First-principles data

Q: What does r2SCAN give for (10-10) cleavage with Si replacing Ta atoms at the fracture plane in NTa (P-6m2) (WC-type structure, 2.95 Si per nm² or 1 per 4 primitive cells of the plane, neutral cell, cut between atomic planes 1.70 Å apart, with N outermost on one side and Ta on the other) (remark: r2SCAN probably overstates the clean faces' magnetism)?
A: The unrelaxed W_sep at large separation is 5.202 J/m2.

Q: What does r2SCAN give for cleavage fracture on (001) planes in IrSi (Pnma) (MnP-type structure, axes b < a < c, cut between atomic planes 0.79 Å apart, with Si outermost on both sides) (remark: r2SCAN probably overstates the clean faces' magnetism)?
A: The unrelaxed E_sep (opening δ = 0.15 Å) is 0.176 J/m2, the unrelaxed E_sep (opening δ = 0.3 Å) is 0.584 J/m2, the unrelaxed E_sep (opening δ = 0.45 Å) is 1.100 J/m2, the unrelaxed E_sep (opening δ = 0.52 Å) is 1.353 J/m2, the unrelaxed E_sep (opening δ = 0.6 Å) is 1.642 J/m2 and the unrelaxed E_sep (opening δ = 0.8 Å) is 2.330 J/m2.

Task: estimate the r2SCAN result for (111) cleavage with Pb replacing Rh atoms at the fracture plane in Rh (Fm-3m) (4.0 Pb per nm² or 1 per 4 primitive cells of the plane, neutral cell, cut between atomic planes 2.19 Å apart) (remark: r2SCAN probably overstates the clean faces' magnetism).
Answer: unrelaxed E_sep (opening δ = 0.25 Å) 0.356 J/m2, unrelaxed E_sep (opening δ = 0.45 Å) 0.877 J/m2, unrelaxed E_sep (opening δ = 0.65 Å) 1.408 J/m2, unrelaxed E_sep (opening δ = 0.9 Å) 1.987 J/m2, unrelaxed E_sep (opening δ = 1.4 Å) 2.787 J/m2 and unrelaxed E_sep (opening δ = 2.2 Å) 3.359 J/m2

Q: What does r2SCAN give for (100) cleavage with Ni replacing Cu atoms at the fracture plane in Cu (Fm-3m) (3.92 Ni per nm² or 1 per 4 primitive cells of the plane, neutral cell, cut between atomic planes 1.79 Å apart)?
A: The unrelaxed E_sep (opening δ = 2.2 Å) is 3.409 J/m2 and the unrelaxed W_sep at large separation is 3.766 J/m2.

Task: estimate the PBEsol result for (0001) cleavage with Hf replacing Co atoms at the fracture plane in Co (P63/mmc) (4.78 Hf per nm² or 1 per 4 primitive cells of the plane, neutral cell, cut between atomic planes 1.98 Å apart).
Answer: unrelaxed E_sep (opening δ = 0.25 Å) 0.377 J/m2, unrelaxed E_sep (opening δ = 0.45 Å) 0.978 J/m2, unrelaxed E_sep (opening δ = 0.56 Å) 1.344 J/m2, unrelaxed E_sep (opening δ = 0.65 Å) 1.645 J/m2, unrelaxed E_sep (opening δ = 0.9 Å) 2.428 J/m2 and unrelaxed E_sep (opening δ = 1.4 Å) 3.609 J/m2

Task: estimate the r2SCAN result for cleavage fracture on (100) planes in Rh2Si (Pnma) (Co2Si-type structure, axes b < a < c, cut between atomic planes 0.72 Å apart, with Rh outermost on both sides).
Answer: unrelaxed E_sep (opening δ = 0.15 Å) 0.138 J/m2, unrelaxed E_sep (opening δ = 0.3 Å) 0.461 J/m2, unrelaxed E_sep (opening δ = 0.45 Å) 0.874 J/m2, unrelaxed E_sep (opening δ = 0.6 Å) 1.318 J/m2, unrelaxed E_sep (opening δ = 0.8 Å) 1.905 J/m2 and unrelaxed E_sep (opening δ = 1.05 Å) 2.576 J/m2

Task: estimate the r2SCAN result for cleavage on the (10-10) plane of SiC (P63mc) (wurtzite structure, cut between atomic planes 1.77 Å apart, with Si and C outermost on both sides).
Answer: unrelaxed E_sep (opening δ = 1.05 Å) 4.646 J/m2, unrelaxed E_sep (opening δ = 1.4 Å) 5.689 J/m2, unrelaxed E_sep (opening δ = 1.9 Å) 6.329 J/m2, unrelaxed E_sep (opening δ = 2.6 Å) 6.597 J/m2, unrelaxed E_sep (opening δ = 3.6 Å) 6.697 J/m2 and unrelaxed W_sep at large separation 6.730 J/m2

Task: estimate the r2SCAN result for cleavage on the (100) plane of ZrAl3 (I4/mmm) (D023 structure, cut between atomic planes 2.00 Å apart, with Zr and Al outermost on both sides).
Answer: unrelaxed E_sep (opening δ = 0.15 Å) 0.092 J/m2, unrelaxed E_sep (opening δ = 0.3 Å) 0.327 J/m2, unrelaxed E_sep (opening δ = 0.45 Å) 0.653 J/m2, unrelaxed E_sep (opening δ = 0.6 Å) 1.025 J/m2, unrelaxed E_sep (opening δ = 0.67 Å) 1.205 J/m2 and unrelaxed E_sep (opening δ = 0.8 Å) 1.537 J/m2